{"formula": "NbB2", "sg": "P6/mmm", "case": "Ge_{i}", "xc": "RPBE on r2SCAN geometries", "remark": "not checked against measurements; it pushes an atom of B off its site", "E_sol(Ge) vs. bulk Ge [eV]": 9.19}
{"formula": "InF3(01-12)", "case": "reaction In(N2H4)* + 3 F* → In vacancy + InF3(N2H4)(g) at a top In atom (originally bonded to 6 F), 1.17 nm² cell", "xc": "rev-vdW-DF2//r2SCAN+rVV10", "remark": "not checked against measurements", "ΔE_des of the etch product [eV]": 4.34}
{"formula": "hexagonal La2O3", "sg": "P-3m1", "case": "Zr_{La}-Si_{La}, charge +1, spin 1/2, about Cs symmetry, nucleus: La with 7 O at 2.37 to 2.72 Å, 5.76 Å from the atom with the most spin, mean of 2 alike", "xc": "r2SCAN on HSE06 geometries", "remark": "this charge is never the stable one", "∫(ρ↑ − ρ↓) dV over the atom's Voronoi cell [electrons]": 0.001}
{"formula": "AlMo3", "sg": "Pm-3n", "case": "beryllium diffusion by exchange with a vacancy, starting from Be on Mo's site and a vacancy of Mo, whose lowest pair has Be moved to Al's site, rich limits set by the pure elements or spontaneous vacancies, ignoring other compounds", "xc": "PBEsol on r2SCAN geometries", "remark": "the same calculation in r2SCAN missed its lab check; an upper bound; diffusion in real samples may be far faster", "Mo-rich activation energy for diffusion via equilibrium vacancies [eV]": 5.44, "Al-rich activation energy for diffusion via equilibrium vacancies [eV]": 5.12}
{"formula": "In-Zn-O in the amorphous phase (In:Zn at. ratio 1:5)", "case": "O atom (bonded to 1 In and 3 Zn; 3.74 Å from the defect) at interstitial H (charge +1; as a hydroxyl; nearest metals Zn at 2.2 Å, Zn at 2.4 Å, Zn at 2.5 Å, Zn at 2.6 Å and Zn at 3.0 Å)", "xc": "r2SCAN meta-GGA", "remark": "such values missed their lab check; a learned potential made the glass; includes a lasting rearrangement of the glass", "oxygen-17 quadrupolar coupling C_Q [MHz]": -0.92, "η_Q": 0.22}
{"formula": "In2O3 (amorphous)", "case": "reaction In-O + NH3 → In-NH2 + H-O of one molecule with one In-O bond, at one 2.21 Å bond picked for a low transition state, with the attacked In bonded to 5 O, and the leaving O to 4 In at angles of 86°, 94° and 146° to the bond", "xc": "r2SCAN on r2SCAN+rVV10 geometries", "remark": "the same calculation in r2SCAN+rVV10 missed its lab check on reaction energies; a learned potential made the glass; other bonds change too; the search is unsure in glasses with a metal; counted from a lower form of the glass", "E(product) − E(empty glass) − E(free molecule) [eV]": 0.88}
{"formula": "beta-Si3N4 (10-10) (clean surface)", "case": "Cl atom (bonded to Si, and to Si of the surface) of intact adsorbed SiH2Cl2, coverage 0.76 per nm²", "xc": "HSE06 ΔSCF on r2SCAN+rVV10 geometries", "remark": "its lab check passed, but had no case like this; at best metastable, as a reacted form is lower", "binding energy E_b of the chlorine 2p3/2 level with respect to the vacuum level of the surface without adsorbates (calibrated to one measured line) [eV]": 206.83}
{"formula": "perovskite SrTiO3 with 4 Ba for Sr and 4 Zr for Ti in 8 formula units", "case": "one quasi-random cell, stress-free", "xc": "HSE06 on r2SCAN+rVV10 geometries", "remark": "not checked against measurements", "formation energy relative to 0.5 perovskite SrTiO3 + 0.5 perovskite BaZrO3 [meV per formula unit]": 162.4}
{"formula": "iridium interstitial in amorphous Y2Si2O7", "case": "mean over cells' lowest sites", "xc": "r2SCAN+rVV10 on r2SCAN geometries", "remark": "not checked against measurements; a learned potential made the glass", "(+3/+2) CTL above the VBM [eV]": 1.55, "(+2/+1) CTL above the VBM [eV]": 1.81, "(+1/−1) CTL above the VBM [eV]": 2.98}
{"formula": "6-layer WS2 stacked AbA BcB AbA BcB CaC AbA from bottom to top", "case": "sites lettered from the bottom, anions in capitals", "xc": "rev-vdW-DF2", "remark": "not checked against measurements", "van der Waals gap between the facing atomic planes of layers 1 and 2 from the bottom [Å]": 3.051, "van der Waals gap between the facing atomic planes of layers 2 and 3 from the bottom [Å]": 3.051, "van der Waals gap between the facing atomic planes of layers 3 and 4 from the bottom [Å]": 3.051, "van der Waals gap between the facing atomic planes of layers 4 and 5 from the bottom [Å]": 3.051, "van der Waals gap between the facing atomic planes of layers 5 and 6 from the bottom [Å]": 3.051}
{"formula": "aqueous-phase scission of the titanium–oxygen bond in Ti(OH)2F-OTi(OH)3 (a molecular model for TiO2) by the HF2⁻ ion", "case": "3 further explicit waters, etchant at 1 mol/L, a path on which the metal first binds the new group", "xc": "r2SCAN-D4/SMD//B3LYP-D4", "remark": "this method missed its lab check; includes the metal's uptake of water; the metal may hold too few waters; forms with a further bridge, which can be much lower, were left out", "ΔG of the reactant complex vs. separated reactants (25 °C) [kJ/mol]": -17.1, "activation free energy from the separated reactants to the first transition state (Ti–F bond formation) at 25 °C [kJ/mol]": -8.7, "relative Gibbs energy of intermediate 1 (bond intact, new group other than H2O on the metal center, 25 °C, separated reactants = 0) [kJ/mol]": -56.8, "Gibbs free energy of TS2 (Ti–F bond formation) relative to the separated reactants at 25 °C [kJ/mol]": -33.3}
{"formula": "the reaction Si2Cl6* → SiCl2SiCl3* + Cl* on Si-terminated NbSi2(10-12) precovered with 5.2 I per nm²", "case": "1.53 nm² cell", "xc": "harmonic transition-state theory on r2SCAN+rVV10//rev-vdW-DF2", "remark": "the same calculation in rev-vdW-DF2 missed its lab check on clean surfaces' barriers; DFT didn't follow the whole path; may be too fast, as any rise to the separated fragments isn't counted", "log10(k_f/s⁻¹) at 200 °C": -2.4, "log10(k_f/s⁻¹) at 300 °C": 0.1, "log10(k_f/s⁻¹) at 400 °C": 1.8, "log10 of the unblocked reaction probability per gas-surface encounter at 300 °C (no blocking by the layer)": -12.0}
{"formula": "monolayer SnS2 on a polar monolayer of CuBiP2S6", "case": "√3×√3 on 1×1 cells, rotated by 30°, the polar layer strained to fit, the polar layer's dipole towards SnS2, which lies on its side with the Cu", "xc": "rev-vdW-DF2", "remark": "not checked against measurements; this method probably binds layers somewhat too strongly", "interlayer binding energy [meV Å⁻²]": 17.35}
{"formula": "O-substituted N dangling bond (three Ga back-bonds) near the Si3N4/polar GaN interface", "case": "1.1 Å into the GaN from interface 2, the N face, (000-1), of GaN against Si3N4", "xc": "HSE06 hybrid DFT", "remark": "one site in one model; not checked against measurements", "reaction energy for passivation exchanging atoms with gas-phase O2 and N2, Fermi level at mid-gap of GaN, exothermic negative [eV]": -4.29}
{"formula": "alpha-Al2O3", "sg": "R-3c", "case": "Au on Al's site, charge -1, spin 1/2, about C1 symmetry, nucleus: O with 3 Al at 1.77 to 1.88 Å and 1 Au at 2.15 Å, 2.15 Å from the atom with the most spin", "xc": "r2SCAN on HSE06 geometries", "¹⁷O quadrupole coupling constant [MHz]": 1.98, "∫(ρ↑ − ρ↓) dV over the atom's Voronoi cell [electrons]": -0.006}
{"formula": "single HfSe2 sheet on a polar monolayer Al2Se3 substrate of the α-In2Se3 structure type", "case": "1×1 on 1×1 cells, the polar layer strained to fit, as the polar layer's dipole switches from away from HfSe2 to toward it", "xc": "rev-vdW-DF2 with spin-orbit coupling", "remark": "not checked against measurements; rough, as the gap is nearly or fully closed", "change in valence band offset (HfSe2 VBM minus polar-layer VBM) [eV]": -1.393, "variation of the conduction band offset (CBO), taken as HfSe2 minus the polar layer [eV]": -1.334, "change in the average electrostatic potential at the HfSe2 atoms relative to that at the polar-layer atoms [V]": 1.393}